Relaxed structures from a DFT study of interstitial F in Ga3AlAs4 (P-43m)

They can include metastable forms and reference structures, such as a clean host or a free molecule. Learned potentials proposed many of the starting structures, and made any amorphous part.

A periodic cell (Al12As48FGa36, charge +1), relaxed in r2SCAN with forces of up to 0.15 eV/Å left:
97
Lattice="5.6712 11.3425 5.6712 5.6712 5.6712 -11.3425 -5.6712 11.3425 -5.6712" pbc="T T T"
Ga 0.013 14.175 -14.171
As 4.256 12.772 -12.756
As 1.423 15.605 -12.761
Al -0.037 17.003 -11.379
Al 5.656 17.026 -11.351
Ga 2.817 19.868 -11.396
Al -0.005 11.352 -11.346
Ga -2.832 14.176 -11.33
Ga 2.834 14.181 -11.34
As 1.329 18.486 -10.013
As 4.214 21.348 -10.009
As 4.237 9.933 -9.943
As 1.411 12.768 -9.93
As 7.068 12.78 -9.941
As -1.422 15.61 -9.921
As 4.253 15.618 -9.916
As 7.074 18.427 -9.919
Ga 2.683 16.992 -8.651
Ga 5.704 19.992 -8.643
Ga 2.878 5.655 -8.464
Ga 5.658 8.511 -8.529
Ga 2.829 11.346 -8.515
Ga -2.833 11.351 -8.498
Ga -0.006 14.178 -8.509
Ga 5.667 14.178 -8.489
Ga 8.516 17.016 -8.488
Ga 2.829 22.722 -8.511
As 3.834 18.852 -7.503
As 4.254 7.107 -7.088
As 1.403 9.937 -7.103
As 7.065 9.949 -7.12
As -1.416 12.769 -7.084
As 4.249 12.761 -7.093
As 7.18 15.513 -7.081
As 1.415 15.615 -7.088
As 1.344 21.334 -7.127
As 7.08 21.268 -7.082
As 4.256 24.11 -7.085
F 4.962 17.68 -6.48
Al -0.002 5.666 -5.662
Ga -2.835 8.509 -5.666
Ga 2.814 8.508 -5.681
Al -5.665 11.337 -5.671
Al -0.008 11.342 -5.674
Al 5.666 11.346 -5.676
Ga 8.581 14.118 -5.656
Ga -2.844 14.184 -5.679
Ga 2.846 14.177 -5.677
Al -0.014 17.026 -5.684
Ga 8.514 19.826 -5.678
Ga 2.704 19.98 -5.622
Al 5.952 16.722 -5.396
As 1.405 7.095 -4.259
As -1.426 9.936 -4.257
As 4.22 9.951 -4.276
As -4.26 12.768 -4.265
As 1.399 12.78 -4.272
As 7.079 12.765 -4.26
As -1.428 15.613 -4.271
As 1.415 18.425 -4.26
As 4.259 21.273 -4.259
As 4.252 15.527 -4.175
As 9.944 15.594 -4.246
As 7.148 18.429 -4.19
Ga 5.614 8.526 -2.855
Ga -0.01 14.193 -2.85
Ga 0.004 2.837 -2.834
Ga -2.831 5.679 -2.829
Ga 2.826 5.681 -2.838
Ga -0.008 8.513 -2.842
Ga -2.841 11.351 -2.842
Ga 2.81 11.357 -2.845
Ga 5.679 14.129 -2.77
Ga 2.852 17.019 -2.821
Ga 5.664 19.834 -2.825
Ga 0.004 19.866 -2.843
As -1.388 18.418 -1.455
As 1.412 4.266 -1.423
As 4.241 7.104 -1.418
As 1.398 9.944 -1.425
As 4.22 12.748 -1.392
As -1.419 12.773 -1.428
As 1.418 15.595 -1.428
As 7.093 15.596 -1.4
As 4.256 18.431 -1.406
As 1.423 21.272 -1.42
Al -0.006 5.672 -0.006
Ga 2.818 8.523 -0.008
Al 5.633 11.369 0.023
Ga 2.829 14.189 0.011
Al 0.029 17.043 -0.044
As 4.241 9.93 1.413
As 7.087 12.76 1.416
As 4.25 15.6 1.427
As 1.417 18.432 1.416
Ga 2.824 5.684 2.813
As 4.265 12.757 4.254

A periodic cell (Al12As48FGa36, charge +1), relaxed in r2SCAN with forces of up to 0.21 eV/Å left:
97
Lattice="5.6712 11.3425 5.6712 5.6712 5.6712 -11.3425 -5.6712 11.3425 -5.6712" pbc="T T T"
As 1.385 18.396 -15.583
Ga 0.006 14.177 -14.176
Ga 2.844 17.018 -14.164
As 1.422 15.597 -12.761
As 4.235 24.083 -12.758
Al 0.043 11.341 -11.379
Ga 2.856 14.184 -11.351
Al 0.001 17.002 -11.351
Ga 2.843 19.854 -11.351
Ga 2.843 8.503 -11.343
Al 5.677 22.69 -11.334
As 1.453 12.727 -9.971
As 4.258 9.924 -9.928
As 7.069 12.764 -9.931
As -1.425 15.588 -9.946
As 4.263 15.608 -9.929
As 1.415 18.434 -9.949
As 4.245 21.279 -9.931
Ga -0.02 14.091 -8.603
Ga 2.84 5.671 -8.508
Ga 0.054 8.517 -8.49
Ga 5.666 8.504 -8.502
Ga 2.859 11.346 -8.502
Ga 8.477 11.338 -8.525
Ga -2.832 11.367 -8.515
Ga 5.669 14.186 -8.502
Ga 2.814 17.008 -8.535
Ga 8.491 17.037 -8.505
Ga 0.016 19.838 -8.522
Ga 5.658 19.844 -8.52
Ga 2.835 22.706 -8.519
As 1.403 15.488 -7.22
As 4.258 7.083 -7.088
As 1.447 9.942 -7.074
As 7.083 9.927 -7.09
As -1.416 12.75 -7.091
As 4.262 12.773 -7.078
As 7.082 15.611 -7.093
As 4.236 18.417 -7.091
As 7.095 21.247 -7.112
As 1.409 21.287 -7.103
As 4.264 24.097 -7.089
Al -0.229 16.704 -5.922
Ga 2.855 8.5 -5.663
Al 0.005 11.337 -5.671
Al 5.669 11.338 -5.671
Ga -2.903 14.109 -5.686
Ga 2.812 14.179 -5.679
Ga 8.486 14.178 -5.671
Al 5.673 17.022 -5.665
Al 11.318 17.003 -5.654
Ga 2.937 19.97 -5.728
Al 0.068 5.649 -5.611
Ga -2.813 8.517 -5.623
F 1.017 17.348 -4.845
As 1.42 12.757 -4.26
As 7.068 12.768 -4.262
As -1.513 15.517 -4.261
As 4.229 15.629 -4.261
As 9.914 15.581 -4.254
As 7.093 18.433 -4.259
As 1.448 7.096 -4.231
As -1.398 9.942 -4.231
As 4.261 9.929 -4.247
As 4.316 21.318 -4.228
As 1.794 18.836 -3.858
Ga 0.008 14.178 -2.858
Ga -2.831 5.671 -2.838
Ga 2.839 5.655 -2.84
Ga 0.015 8.501 -2.823
Ga 2.843 11.342 -2.83
Ga 5.658 14.188 -2.841
Ga 3.008 17.029 -2.657
Ga -0.096 19.945 -2.741
As 1.41 4.248 -1.426
As -1.408 7.085 -1.419
As 4.252 7.097 -1.427
As 1.428 9.928 -1.414
As -1.401 12.774 -1.417
As 4.252 12.771 -1.418
As 1.415 15.627 -1.432
As 7.09 15.598 -1.427
As 1.451 21.293 -1.391
As 4.379 18.482 -1.296
Al -0.001 5.66 -0.005
Ga 2.825 8.493 0.01
Al 0.007 11.341 -0.006
Al 5.669 11.352 -0.002
Ga 2.833 14.19 -0.006
Ga 8.503 14.169 -0.017
As 4.231 9.947 1.407
As 1.407 12.772 1.401
As 7.082 12.763 1.405
As 4.255 15.599 1.415
As 1.418 18.434 1.415
Ga 5.667 14.173 2.83
As 4.263 12.756 4.254

A periodic cell (Al6As24FGa18, charge +1), relaxed in HSE06 with forces of up to 0.13 eV/Å left:
49
Lattice="-5.6712 -5.6712 5.6712 -5.6712 5.6712 5.6712 -5.6712 0 -11.3425" pbc="T T T"
As -9.927 -1.405 -7.056
As -7.116 1.419 -7.063
Ga -8.352 -2.661 -5.678
Al -11.346 0.017 -5.655
Al -5.619 0.073 -5.668
Ga -8.553 2.849 -5.655
F -10.286 -5.095 -5.098
As -6.991 -1.311 -4.21
As -9.933 1.419 -4.235
As -9.554 -3.84 -3.841
Ga -2.862 0.007 -2.859
Ga -14.203 0.007 -2.806
Ga -8.494 0.045 -2.815
Ga -11.343 2.838 -2.829
Ga -11.457 -2.725 -2.727
As -9.894 -1.38 -1.38
As -4.239 -1.415 -1.413
As -12.761 1.423 -1.384
As -7.083 1.439 -1.401
As -9.934 4.278 -1.407
As -6.996 -4.211 -1.318
Ga -8.47 -2.803 0.046
Al -11.334 0.03 0.038
Al -5.674 -0.017 -0.021
Ga -8.515 2.845 0.005
As -9.911 -4.201 1.422
As -1.472 -1.457 1.445
As -12.778 -1.39 1.417
As -7.065 -1.393 1.449
As -9.913 1.428 1.436
As -4.262 1.382 1.38
As -7.104 4.251 1.417
Ga -11.356 -2.815 2.845
Ga -5.655 -2.835 2.847
Ga -2.863 0.013 2.836
Ga -5.706 2.757 2.764
Ga -8.509 0 2.855
Ga -11.303 2.848 2.85
Ga -14.034 -0.01 3.005
As -7.133 -4.232 4.218
As -4.287 4.144 4.15
As -9.928 -1.414 4.264
As -7.096 1.407 4.263
Al -5.915 5.408 5.415
Ga -8.529 -2.839 5.68
Al -11.308 -0.021 5.726
Ga -8.533 2.806 5.677
As -7.111 -1.393 7.088
As -9.925 1.41 7.118

A periodic cell (Al6As24FGa18, net moment 1 μB), relaxed in HSE06 with forces of up to 0.43 eV/Å left:
49
Lattice="-5.6712 -5.6712 5.6712 -5.6712 5.6712 5.6712 -5.6712 0 -11.3425" pbc="T T T"
As -9.926 -1.402 -7.069
As -7.106 1.426 -7.075
Ga -8.414 -2.709 -5.653
Al -11.344 0.013 -5.661
Al -5.618 0.078 -5.679
Ga -8.547 2.837 -5.667
As -6.996 -1.3 -4.241
As -9.935 1.415 -4.234
As -9.391 -3.646 -3.642
Ga -2.871 0.014 -2.865
Ga -5.68 -2.807 -2.807
Ga -14.189 -0.008 -2.804
Ga -8.505 0.015 -2.815
Ga -11.362 2.826 -2.828
Ga -11.408 -2.717 -2.723
As -4.244 -1.418 -1.418
As -12.776 1.426 -1.374
As -7.095 1.437 -1.409
As -9.945 4.267 -1.415
As -9.935 -1.319 -1.321
Ga -8.473 -2.786 0.016
Al -5.678 -0.015 -0.034
Ga -8.53 2.845 -0.001
Al -11.351 0.071 0.081
F -15.931 0.519 0.53
As -9.906 -4.191 1.406
As -12.788 -1.394 1.418
As -7.063 -1.388 1.443
As -4.251 1.36 1.363
As -7.113 4.246 1.418
As -9.924 1.459 1.471
Ga -5.708 2.73 2.737
Ga -11.361 -2.817 2.835
Ga -5.662 -2.837 2.85
Ga -2.844 0 2.831
Ga -14.097 0.006 2.949
Ga -8.518 -0.004 2.854
As -4.277 4.102 4.11
As -7.125 -4.257 4.214
As -9.93 -1.423 4.269
As -7.102 1.405 4.26
As -12.679 1.429 4.357
Al -5.855 5.395 5.408
Ga -8.509 -2.848 5.675
Al -11.309 -0.022 5.732
Ga -8.543 2.801 5.679
As -7.099 -1.396 7.086
As -9.926 1.399 7.127
As -7.139 4.203 7.094

A periodic cell (Al6As24FGa18, charge -1), relaxed in HSE06 with forces of up to 0.29 eV/Å left:
49
Lattice="-5.6712 -5.6712 5.6712 -5.6712 5.6712 5.6712 -5.6712 0 -11.3425" pbc="T T T"
As -9.935 -1.404 -7.075
As -7.091 1.416 -7.093
Ga -8.482 -2.859 -5.666
Al -11.352 0.002 -5.655
Ga -8.526 2.792 -5.669
Al -5.699 0.003 -5.647
As -4.252 1.415 -4.254
As -9.961 -4.225 -4.229
As -7.121 -1.379 -4.222
As -9.942 1.407 -4.24
Ga -11.342 2.869 -2.863
Ga -11.334 -2.784 -2.784
Ga -8.563 -0.016 -2.771
Ga -2.845 0.002 -2.829
Ga -5.673 2.791 -2.816
As -12.793 1.451 -1.536
As -7.121 -4.224 -1.388
As -15.595 -1.391 -1.394
As -4.273 -1.397 -1.407
As -7.093 1.407 -1.39
As -9.944 4.264 -1.395
As -10.052 -1.303 -1.291
Ga -8.562 -2.784 -0.01
Al -5.677 0.007 0.027
Ga -8.478 2.867 0.003
Al -11.575 0.233 0.234
F -12.628 1.287 1.284
As -7.091 -1.419 1.429
As -1.425 -1.386 1.402
As -4.263 1.432 1.432
As -7.07 4.28 1.431
As -12.795 -1.535 1.454
As -9.808 1.453 1.455
Ga -5.671 -2.82 2.842
Ga -14.167 -0.002 2.818
Ga -2.847 0.004 2.843
Ga -11.351 2.815 2.811
Ga -8.47 0.006 2.862
Ga -5.667 2.858 2.859
As -7.1 -4.239 4.248
As -9.946 -1.398 4.256
As -7.079 1.435 4.284
Al -5.685 -5.628 5.683
Ga -8.526 -2.826 5.666
Al -11.366 0.038 5.673
Ga -8.518 2.863 5.67
As -7.101 -1.424 7.083
As -9.94 1.435 7.076
Ga -8.527 0.003 8.466

A periodic cell (Al6As24FGa18, charge +1), relaxed in DD-RSH-CAM with forces of up to 0.13 eV/Å left:
49
Lattice="-5.6712 -5.6712 5.6712 -5.6712 5.6712 5.6712 -5.6712 0 -11.3425" pbc="T T T"
As -9.929 -1.407 -7.055
As -7.118 1.413 -7.056
Ga -8.354 -2.665 -5.677
Al -11.345 0.013 -5.655
Al -5.613 0.073 -5.67
Ga -8.554 2.851 -5.653
F -10.296 -5.084 -5.086
As -6.985 -1.308 -4.214
As -9.937 1.415 -4.238
As -9.566 -3.851 -3.851
Ga -2.859 0.009 -2.853
Ga -14.201 0.01 -2.802
Ga -8.494 0.042 -2.819
Ga -11.344 2.835 -2.827
Ga -11.468 -2.733 -2.734
As -9.896 -1.388 -1.389
As -4.242 -1.414 -1.412
As -12.758 1.418 -1.38
As -7.084 1.436 -1.399
As -9.936 4.277 -1.409
As -6.992 -4.215 -1.315
Ga -8.469 -2.802 0.043
Al -11.331 0.021 0.032
Al -5.675 -0.016 -0.022
Ga -8.516 2.846 0.006
As -9.909 -4.202 1.422
As -12.777 -1.388 1.413
As -7.063 -1.39 1.446
As -1.465 -1.448 1.449
As -9.916 1.421 1.429
As -4.264 1.381 1.379
As -7.103 4.259 1.415
Ga -11.359 -2.817 2.843
Ga -5.656 -2.833 2.846
Ga -2.865 0.014 2.84
Ga -11.305 2.844 2.847
Ga -5.712 2.759 2.764
Ga -8.509 0.001 2.855
Ga -14.036 -0.01 3.002
As -7.125 -4.231 4.228
As -4.287 4.147 4.152
As -9.933 -1.412 4.262
As -7.094 1.405 4.269
Al -5.895 5.424 5.432
Ga -8.531 -2.835 5.679
Al -11.302 -0.02 5.727
Ga -8.528 2.813 5.677
As -7.115 -1.389 7.084
As -9.922 1.413 7.117

A periodic cell (Al6As24FGa18, net moment 1 μB), relaxed in DD-RSH-CAM with forces of up to 0.38 eV/Å left:
49
Lattice="-5.6712 -5.6712 5.6712 -5.6712 5.6712 5.6712 -5.6712 0 -11.3425" pbc="T T T"
As -9.93 -1.404 -7.073
As -7.105 1.422 -7.073
Ga -8.415 -2.709 -5.659
Al -11.339 0.01 -5.663
Al -5.615 0.079 -5.679
Ga -8.547 2.838 -5.667
As -6.995 -1.301 -4.245
As -9.94 1.415 -4.237
As -9.394 -3.645 -3.644
Ga -2.866 0.01 -2.863
Ga -5.682 -2.811 -2.812
Ga -14.189 -0.008 -2.802
Ga -8.509 0.012 -2.82
Ga -11.363 2.824 -2.826
Ga -11.417 -2.71 -2.723
As -4.251 -1.414 -1.417
As -12.776 1.421 -1.372
As -7.096 1.432 -1.407
As -9.951 4.265 -1.414
As -9.938 -1.318 -1.323
Ga -8.479 -2.79 0.011
Al -5.68 -0.015 -0.032
Ga -8.53 2.845 0
Al -11.353 0.069 0.081
F -15.926 0.52 0.536
As -9.907 -4.195 1.411
As -12.792 -1.392 1.415
As -7.067 -1.387 1.437
As -4.249 1.361 1.359
As -7.105 4.251 1.41
As -9.924 1.45 1.468
Ga -5.711 2.73 2.737
Ga -11.366 -2.817 2.833
Ga -5.668 -2.837 2.848
Ga -2.843 0.001 2.831
Ga -8.516 -0.005 2.858
Ga -14.1 0.003 2.952
As -4.28 4.104 4.113
As -7.118 -4.261 4.224
As -9.936 -1.424 4.27
As -7.097 1.402 4.268
As -12.678 1.426 4.356
Al -5.831 5.412 5.429
Ga -8.507 -2.847 5.674
Al -11.302 -0.018 5.732
Ga -8.541 2.806 5.678
As -7.1 -1.39 7.079
As -9.923 1.403 7.127
As -7.132 4.21 7.094

A periodic cell (Al6As24FGa18, charge -1), relaxed in DD-RSH-CAM with forces of up to 0.55 eV/Å left:
49
Lattice="-5.6712 -5.6712 5.6712 -5.6712 5.6712 5.6712 -5.6712 0 -11.3425" pbc="T T T"
As -9.934 -1.406 -7.068
As -7.086 1.414 -7.093
Ga -8.477 -2.863 -5.663
Al -11.35 0.001 -5.654
Ga -8.526 2.791 -5.671
Al -5.698 0.004 -5.647
As -4.252 1.412 -4.259
As -9.965 -4.226 -4.23
As -7.119 -1.374 -4.224
As -9.942 1.402 -4.241
Ga -11.339 2.872 -2.863
Ga -11.33 -2.78 -2.781
Ga -8.566 -0.021 -2.766
Ga -2.847 0 -2.83
Ga -5.67 2.789 -2.816
As -12.789 1.45 -1.536
As -7.12 -4.226 -1.384
As -15.597 -1.388 -1.39
As -4.28 -1.398 -1.409
As -7.09 1.403 -1.389
As -9.943 4.272 -1.396
As -10.065 -1.291 -1.279
Ga -8.565 -2.78 -0.014
Al -5.677 0.005 0.026
Ga -8.478 2.869 0
Al -11.582 0.24 0.241
F -12.63 1.289 1.286
As -7.088 -1.419 1.426
As -1.423 -1.385 1.399
As -4.265 1.429 1.43
As -7.067 4.282 1.429
As -12.792 -1.534 1.451
As -9.809 1.451 1.452
Ga -5.669 -2.82 2.844
Ga -14.164 0.001 2.815
Ga -2.846 0.002 2.844
Ga -11.354 2.811 2.807
Ga -8.469 0.004 2.862
Ga -5.667 2.858 2.86
As -7.098 -4.242 4.249
As -9.949 -1.395 4.258
As -7.076 1.431 4.288
Al -5.685 -5.627 5.683
Ga -8.527 -2.827 5.666
Al -11.366 0.039 5.672
Ga -8.52 2.863 5.668
As -7.097 -1.425 7.08
As -9.942 1.432 7.074
Ga -8.526 0.001 8.466
